Calculated properties

* Pt₂AgS₃ (No. 164): PET-OMat-S+D3(BJ) (machine-learned potential) V/N 17.9 Å³ per atom
* Ca6Si2NF (Fm-3m): r²SCAN threshold energy for strong absorption (10 per micrometer) 1.186 eV, optical reflectivity at a wavelength of 589 nm 35.64 %, refractive index n (λ = 589 nm) 3.456, 589 nm extinction coefficient 1.275, refractive index n (λ = 193 nm) 0.848, 193 nm extinction coefficient 1.619
* YSc₂AlN₄ (No. 12), neutral missing Sc atom (V_Sc), supercell of 32 atoms: PBEsol (remark: doubtful: the moment doesn't fit the electron count, so bands are partly filled on this k-mesh) total magnetization of the cell 1.384 μ_B, maximum site-projected spin moment 0.253 μ_B
* IrAl3 (Cmcm), (010) surface, 9.5 Å film: r²SCAN surface energy per unit area 1.55 J/m^2
* Zr₅Sn₃N (No. 193), neutral missing Zr atom (V_Zr) (17-fold site), supercell of 36 atoms: PBEsol mean density of states in a window of roughly ±0.4 eV centred on E_F 0.563 states/eV per atom
* Hf₄Ti₂Al₃C₃ (No. 15), Ge substitutional on C (Ge_C) (site 2 of 2), 1/6 substitution: PET-OMAD-S (machine-learned potential) energy of substitution 2.99 eV
* CuIn₂PSe₂ (100) (No. 119), thickness t = 10.3 Å: r2SCAN+SOC surface energy per unit area 0.58 J/m^2
* Hf₃Cu₄Si₄ (No. 12), As substitutional on Si (As_Si) (3-fold site), 1/12 substitution: r2SCAN+D3(BJ)+SOC (remark: doubtful: it includes the strain energy of another functional's geometry) energy of substitution 0.41 eV
* Au₅Zn₄Ge (No. 123): PBEsol formation enthalpy -0.15 eV/atom
* CaY₄Pt₅ (101) (No. 123), thickness t = 13.5 Å: PBEsol surface energy per unit area 1.63 J/m^2
* Hf₆InGaN (No. 216): r²SCAN formation enthalpy -0.58 eV/atom
* SrZnC2N4 (P21/m), S substituting for N (site 2 of 3), 1 in 16: r²SCAN energy of substitution 2.11 eV